DFT results

PBEsol predicts that Zn substituting for In in InSn2Br5 (Fmmm) (1/4 substitution) (remark: doubtful) has a net magnetic moment of the simulation cell (spin only) of 1 Bohr magnetons. r2SCAN+D3(BJ)-ATM gives Ta substituting for Ge in chalcopyrite ZnGeAs2 (I-42d) (10% Ta) a net magnetic moment of the simulation cell (spin only) of 1 Bohr magnetons and a maximum spin magnetic moment on a single atom of 0.521 Bohr magnetons. optB86b-vdW predicts that a neutral Y vacancy in YSc4AlN6 (Pmm2) (48-atom cell) (remark: doubtful) has a net magnetic moment of the simulation cell (spin only) of 0.118 Bohr magnetons and a maximum spin magnetic moment on a single atom of 0.031 Bohr magnetons. r2SCAN predicts that a neutral F interstitial in Mg2HgZnS4 (P3m1) (32-atom cell) (remark: doubtful: the moment doesn't fit the electron count, so bands are partly filled on this k-mesh) has a net magnetic moment of the simulation cell (spin only) of 0.556 Bohr magnetons and a maximum spin magnetic moment on a single atom of 0.089 Bohr magnetons. AM05+U predicts that Co substituting for Cu in Cu2ZnSnSe4 (CZTSe) (I-42m) (1/8 substitution) (remark: doubtful: the moment doesn't fit the electron count, so bands are partly filled on this k-mesh) has a net magnetic moment of the simulation cell (spin only) of 2.522 Bohr magnetons and a maximum spin magnetic moment on a single atom of 2.407 Bohr magnetons. mTASK predicts that a neutral Te-on-Bi antisite in a sheet of SiBiTe3 (30-atom cell) has a net magnetic moment of the simulation cell (spin only) of 1 Bohr magnetons and a maximum spin magnetic moment on a single atom of 0.367 Bohr magnetons. HSE06 gives the neutral Sr vacancy (9-fold site) in Sr2As (I4/mmm) (simulation box of 30 atoms) (remark: doubtful) a net magnetic moment of the simulation cell (spin only) of 2 Bohr magnetons. r2SCAN+rVV10 gives Sb substituting for Te (next to 3 Ge and 2 La) in LaAgGeTe3 (P21/m) (1/12 substitution) (remark: doubtful: the moment doesn't fit the electron count, so bands are partly filled on this k-mesh) a net magnetic moment of the simulation cell (spin only) of 0.853 Bohr magnetons and a maximum spin magnetic moment on a single atom of 0.195 Bohr magnetons. r2SCAN+D3(BJ) predicts that B substituting for C (site 1 of 4) in AgC6F5 (pentafluorophenylsilver) (Cmcm) (B doping level: 8.33%) (remark: doubtful: two programs disagree under rVV10) has a net magnetic moment of the simulation cell (spin only) of 1 Bohr magnetons. LDA+U predicts that a neutral Li interstitial defect in YUO4 (I41/amd) (simulation box of 24 atoms) has a net magnetic moment of the simulation cell (spin only) of 5 Bohr magnetons and a maximum spin magnetic moment on a single atom of 1.541 Bohr magnetons. optB88-vdW+U gives Te substituting for V in zircon-type ScVO4 (I41/amd) (1 in 8) a net magnetic moment of the simulation cell (spin only) of 0.997 Bohr magnetons and a maximum spin magnetic moment on a single atom of 0.143 Bohr magnetons. HSE06 gives Te substituting for Nb in ferroelectric lithium niobate (R3c) (Te doping level: 25%) (remark: doubtful) a net magnetic moment of the simulation cell (spin only) of 1 Bohr magnetons. DD-RSH-CAM gives the neutral Sc vacancy in Na2YScSe4 (P2/m) (simulation box of 32 atoms) (remark: doubtful) a net magnetic moment of the simulation cell (spin only) of 3 Bohr magnetons. PBEsol predicts that P substituting for O (site 2 of 5) in Li4MoO5 (P-1) (1/20 substitution) has a net magnetic moment of the simulation cell (spin only) of 1 Bohr magnetons. PBEsol+SOC gives Ir substituting for Ti in ilmenite-type ZnTiO3 (R-3) (12.5% Ir) (remark: doubtful) a net magnetic moment of the simulation cell (spin only) of 0.236 Bohr magnetons, a maximum spin magnetic moment on a single atom of 0.138 Bohr magnetons and a largest orbital moment magnitude on any atom of 0.304 Bohr magnetons. LDA gives V substituting for Te (site 1 of 3) in alpha-As2Te3 (C2/m) (5.56% V) (remark: doubtful: the moment doesn't fit the electron count, so bands are partly filled on this k-mesh) a net magnetic moment of the simulation cell (spin only) of 2.832 Bohr magnetons and a maximum spin magnetic moment on a single atom of 2.063 Bohr magnetons.